Calculated properties

| Compound | Case | Theory | Remark | Phonon thermal conductivity at 300 K and a defect density of 1 × 10²¹ cm⁻³ [W/m·K] |
|---|---|---|---|---|
| β-silicon carbide | I incorporated on the C sublattice, q = +3, without phonon-carrier scattering | r2SCAN + T-matrix and Boltzmann transport | this method missed its lab check on dopants that give free carriers; the defect's scattering is probably a little low; may not be converged in the phonon mesh; rough, as it's largely extrapolated to long waves | 54.3 |